First-principles data

GGA-PBEsol run on amorphous SiO2 with 4.1 Si-CH3 per nm², band of the symmetric C-H stretch of CH3 bonded to Si (6 modes per cell), 1.5 nm² cell (remark: such values missed their lab check in r2SCAN+rVV10; one small patch, and a learned potential made the glass) finished: intensity-weighted average harmonic wavenumber = 2969 1/cm
harmonic transition-state theory on rev-vdW-DF2 run on CCHC(C)CHO* + O* → CCHC(C)CO* + OH* on Ru(10-11) (remark: this method missed its lab check on barriers) finished: 200 °C forward rate constant per site at unit coverages, log10(k/s⁻¹) = -2.7, 300 °C forward rate constant per site at unit coverages, log10(k/s⁻¹) = 0.0, 400 °C forward rate constant per site at unit coverages, log10(k/s⁻¹) = 1.9, log10(k_rev/s⁻¹) at 300 °C, per site at unit coverages = 4.6
r2SCAN meta-GGA run on amorphous In-Ga-Zn oxide (In:Ga:Zn = 2:3:1), hydroxyl's O at interstitial H (charge -1; with two electrons trapped on metals) (remark: such values missed their lab check; a learned potential made the glass; some sites may ionize in a larger cell; some sites include a lasting rearrangement of the glass; most sites are probably less stable than at charge +1) finished: average absolute ¹⁷O quadrupole coupling constant C_Q for 8 sites = 5.36 MHz, lower end of the range of ¹⁷O C_Q magnitudes across 8 sites = 4.71 MHz, ¹⁷O NMR quadrupolar coupling magnitude abs(C_Q), highest of 8 sites = 6.88 MHz, 1σ width of the distribution of oxygen-17 quadrupolar coupling (C_Q) magnitudes over 8 sites = 0.74 MHz
scalar-relativistic r2SCAN run on pair of neutral Ti and Tc atoms in vacuum, lowest-energy spin-unrestricted solution found finished: difference between the numbers of majority- and minority-spin electrons at 1.2 Å = 1, difference between the numbers of majority- and minority-spin electrons at 1.3 Å = 1, difference between the numbers of majority- and minority-spin electrons at 1.4 Å = 1, difference between the numbers of majority- and minority-spin electrons at 1.5 Å = 1, difference between the numbers of majority- and minority-spin electrons at 1.6 Å = 1
r2SCAN-D4//ωB97X-D3(BJ) run on the gas-phase dissociative electron attachment e⁻ + InH(NMe3) → In(NMe3) + H⁻ (remark: not checked against measurements) finished: Eth (thermochemical, 0 K) = 1.87 eV
DD-r2SCAN run on polar orthorhombic HfO2 [Pca21, #29], complex formed by a silicon-for-hafnium substitution and the oxygen self-interstitial, minimum-energy configuration at every charge state (remark: not checked against measurements) finished: V_rel (q = +1, EF = VBM) = 4.5 Å³, relaxation volume ΔV_rel of the +1 charge state, Fermi energy at the conduction band edge = 6.3 Å³
HSE06 hybrid DFT run on β-Ga2O3 [C2/m, #12], gold-for-gallium substitution, at the 4i position with 6 O nearest neighbours at 2.00 Å on average finished: highest stable defect charge state = 2 e, lowest stable charge state = -2 e
r2SCAN meta-GGA run on cubic ZnSe [F-43m, #216], (110) APB, with in-plane displacement from the ideal configuration, normal strain ε⊥ = −3%, including work against constant σ⊥, fault repeat distance 30 Å (remark: not checked against measurements) finished: computed narrowing of the energy gap Eg = 0.973 eV, ΔEv relative to the perfect crystal = 0.623 eV, CBM shift relative to the perfect crystal = -0.350 eV
PBE0-D3(BJ) run on gaseous In(CF3)Cl2 finished: r(In-C) between the central atom and the ligand = 2.210 Å, r(In-Cl) between the central atom and the ligand = 2.304 Å, IAO partial charge of the central In atom = 0.96 e, q_Bader(In), central atom = 1.51 e
RPBE at r2SCAN's lattice run on c-Si, complex formed by antimony on a lattice site and interstitial carbon, charge 0, Cs symmetry, local vibrational mode: the 2nd highest of 3, mainly a stretch of Si-C finished: harmonic vibrational frequency (64-site supercell, single k-point) = 849 1/cm
LDA on r2SCAN+rVV10 geometries run on substrate-free ZrO2 film 5 cation layers thick, cut parallel to the (100) plane of the cubic Fm-3m crystal, symmetry-restricted, without adsorbates (remark: not checked against measurements) finished: E(parent bulk) − E(monoclinic P21/c bulk) = 94.9 meV per cation
r2SCAN+rVV10 run on bare Co(0001), reaction Ru(tmm)(CO)3 → Ru(tmm)(CO)2* + CO* (Ru(tmm)(CO)3 = tricarbonyl(trimethylenemethane)ruthenium) at a full inhibitor layer of 3-hexyne (bound by hexyne → C6H9* + ½ H2; 3.4 per nm²), 1.47 nm² cell finished: reacting Ru-C distance at the transition state = 2.77 Å, reacting C-Co distance at the transition state = 3.44 Å
PBEsol ΔSCF on HSE06 geometries run on Al2O3 film on the In-terminated InAs(001) substrate, O atom (bonded to 3 Al at 1.76 to 2.08 Å; 5.2 Å into the amorphous Al2O3 from the interface) in a stack (remark: atoms' shifts narrowly missed their lab check; one small model of the interface) finished: core-level shift (CLS) of O 1s from its mean binding energy at interior sites of the amorphous Al2O3 = -0.76 eV, initial-state shift ΔEB of the O 1s level relative to its mean in the interior of the amorphous Al2O3 = -0.61 eV, final-state (relaxation) component of the O 1s chemical shift referenced to the mean peak position inside the amorphous Al2O3 = -0.15 eV
ωB97M-V//ωB97X-D3(BJ) run on gaseous Al(iPr)Cl, name: chloro(isopropyl)aluminium finished: Al 3s contribution to the orbital occupied by the extra electron at the optimized anion geometry = 34 %, Al 3p contribution to the orbital occupied by the extra electron at the optimized anion geometry = 33 %, C 2p contribution to the orbital occupied by the extra electron at the optimized anion geometry = 16 %, Cl 3p contribution to the orbital occupied by the extra electron at the optimized anion geometry = 5 %, fraction of the excess-electron orbital not spanned by the occupied free-atom shells at the anion equilibrium geometry = 6 %, rms radius of the added electron's orbital at the anion equilibrium geometry = 2.2 Å
B3LYP-D4/C-PCM run on third transition state in the aqueous cleavage of the Si-O bond of Si(OH)F2-OSiH3 (a cluster model of SiO2) by HO2⁻ (keeping its O-O bond), 3 further explicit waters, etchant at 1 mol/L, associative path; at this point: 2 H transfers finished: d(Si–O) for the bond to the leaving group = 1.840 Å, imag. freq. (abs. value) = 379 1/cm
ωB97M(2)//PBE0-D3(BJ) run on gas-phase reaction Cu(OEt) → Cu(OH) + C2H4 (remark: not checked against measurements) finished: enthalpy change of the reaction at 298 K = 51.7 kJ mol⁻¹